First-principles data

Compound & Space group & System & experiment & Functional & Remark & Result \\
\hline
K$_3$Nb$_2$O$_9$Ta & #99 & +1.5% shear strain between [110] and [001] & - & PET-OMat-S (machine-learned potential) & doubtful: the cells may differ in a second way, such as a distortion that only some of them made, so their differences needn't come from the stated change & E$_{strain}$ -0.129 meV per atom \\
Fe$_2$MnNi$_3$ & #10 & -2.25% biaxial strain in the (001) plane & - & MEAM (force field) & - & V/N 11.3 Å3/atom \\
Bi$_2$I$_2$OS & #115 & - & - & r2SCAN+D4 & doubtful & hole effective mass (harmonic mean over directions) 0.931 m0 \\
theta-NTa & - & - & - & r²SCAN & without LO-TO splitting & highest-frequency Γ mode without LO–TO splitting 548 cm⁻¹ \\
cubic perovskite KO$_3$Ta & - & +2.4% biaxial strain in the (111) plane, other dimensions held & KO3Ta (Pm-3m): band gap 3.6 eV (n-type) & PBE0 & - & calculated bandgap 4.05 eV \\
BaLaSi$_4$ & #10 & - & - & PET-OMAD-S (machine-learned potential) & - & lowest ω$_{opt}$(Γ) (< 0 if imaginary) -47.91 cm⁻¹ \\
As$_2$Mg$_2$Sr & #164 & - & - & r²SCAN & - & crystal density 3.800 g cm⁻³; average nearest-neighbor distance 2.779 Å; length of lattice vector a 4.411 Å; c-axis length 7.421 Å; average nearest-neighbor distance at the 4-coordinate Mg site 2.681 Å \\
Al$_4$AsPSb$_2$ & #82 & - & - & LDA & - & c$_{13}$ 51.85 GPa; c$_{33}$ 99.38 GPa; c$_{44}$ 47.05 GPa; ν (Hill average) 0.274; hardness (Vickers, empirical estimate) 5.445 GPa; speed of sound (longitudinal, polycrystalline) 5.496 km s⁻¹ \\
SnSi3C2Ge2 & Pmm2 & - & - & MACE-MPA-0 (machine-learned potential) & doubtful: it relaxed to a cell whose proportions differ from the given one's by over 8% & lowest ω$_{opt}$(Γ) (< 0 if imaginary) 74.35 cm⁻¹ \\
AsGa$_4$P$_2$Sb & #38 & - & - & GGA-PBE & - & enthalpy of formation -0.29 eV atom⁻¹ \\
P$_2$S$_3$Zr$_3$ & #189 & - & - & PET-OMat-S (machine-learned potential) & - & V/N 20.1 Å3/atom \\
AgCrTiS4 & P2/m & on the lattice of AgCrHfS4 & - & GGA-PBE & - & calculated bandgap 0.00 eV \\
Co$_2$Cu$_2$Ni & #160 & - & - & EAM (force field) & - & lowest ω$_{opt}$(Γ) (< 0 if imaginary) 72.46 cm⁻¹ \\
AsIn$_2$P & #156 & - & - & PET-OMat-S (machine-learned potential) & - & c$_{44}$ 25.04 GPa; ν (Hill average) 0.270; hardness (Vickers, empirical estimate) 4.308 GPa; speed of sound (longitudinal, polycrystalline) 4.268 km s⁻¹; aggregate shear-wave velocity V$_S$ 2.396 km s⁻¹; θ$_D$ from elastic constants 261.3 K \\
GaN$_2$Sc & #156 & at 3 GPa & - & GGA-PBE & - & calculated bandgap 2.17 eV \\
MgSnO2 & P4mm & - & - & HSE06@PBE & - & calculated minimum vertical band gap 2.923 eV \\
Mo$_3$Se$_8$W & #187 & - & - & HSE06@PBE & - & calculated bandgap 1.17 eV \\
Ag$_3$Au$_2$PdSn$_2$ & #6 & -0.5% biaxial strain in the (010) plane & - & GGA-PBE & - & V/N 18.8 Å3/atom \\
GaH$_8$N$_4$Rb & #85 & - & - & GGA-PBEsol & - & calculated minimum vertical band gap 3.172 eV \\
HfO$_6$SnSr$_2$ & #123 & at 6 GPa & - & GGA-PBEsol & - & V/N 13.1 Å3/atom \\
Sn5C3 & P-43m & - & - & GGA-PBEsol & - & bulk elastic modulus 90 GPa \\
La2ScAlSe6 & P4/mmm & - & - & SevenNet-l3i5+D3(BJ) (machine-learned potential) & - & lowest ω$_{opt}$(Γ) (< 0 if imaginary) -84.50 cm⁻¹ \\
AsIn$_6$P$_5$ & #21 & -2.4% biaxial strain in the (001) plane & - & GFN1-xTB (tight binding) & - & lowest ω$_{opt}$(Γ) (< 0 if imaginary) 39.62 cm⁻¹ \\
Mn$_2$SeTe & #160 & spins alternating (0001) planes & - & GGA-PBE & - & largest single-site spin moment (m$_{max}$) 4.034 μB \\
NbSi$_4$W & #38 & - & - & LDA & - & average DOS within approximately ±0.2 eV of the Fermi level 0.568 states/eV per atom \\
LiInPI & R3m & - & - & r²SCAN & - & m$_e$* 0.41 m0 \\
ST12 Ge & - & +2.4% uniaxial strain along [110], other dimensions held & - & Tersoff (force field) & - & E$_{strain}$ 3.349 meV per atom; uniaxial tensile stress (negative in compression) 2.039 GPa \\
AlAsIn$_2$N$_2$ & #156 & - & - & r²SCAN & doubtful: the cell is unstable against strain in DFT & c$_{11}$ 151.8 GPa; c$_{12}$ 73.87 GPa; c$_{13}$ 9.65 GPa; c$_{33}$ 43.35 GPa; c$_{44}$ -31.62 GPa \\
IMgScTe$_2$ & #119 & - & - & GGA-PBEsol & doubtful & average high-frequency dielectric constant 6.974; orientationally averaged refractive index in the long-wavelength limit 2.641 \\
S$_4$SnTi & #82 & +3% uniaxial strain along [001] & - & LDA & - & V/N 23.6 Å3/atom \\
AlGa$_3$In$_3$Sb$_7$ & #160 & -3% uniaxial strain along [0001] & - & GGA-PBE & - & length of lattice vector a 4.557 Å; c-axis length 75.34 Å; crystal density 5.267 g cm⁻³; average nearest-neighbor distance 2.707 Å; shortest Ga nearest-neighbour distance 2.652 Å; longest Ga bond length in the first coordination shell 2.743 Å \\
YAu2 & P6/mmm & at 3 GPa & - & MACE-MPA-0 (machine-learned potential) & - & c$_{44}$ 22.49 GPa; ν (Hill average) 0.423; speed of sound (longitudinal, polycrystalline) 3.264 km s⁻¹; aggregate shear-wave velocity V$_S$ 1.190 km s⁻¹; θ$_D$ from elastic constants 144.7 K \\